Computed values

a-SiO<sub>2</sub> (4.1 OH/nm²), band of the symmetric Si-C stretch of CH3 bonded to Si (mixed with the motion of the slab's own bonds; one mode per cell) at the reacting site after the step O-H* + SiMe3(OEt) → O-SiMe2(OEt)* + CH4, 1.5 nm² cell by r²SCAN+rVV10 (remark: one small patch, and a learned potential made the glass; the product may have lower forms; less sure, as it couples to atoms that were held) → relative contribution of the named vibration to the band 13 %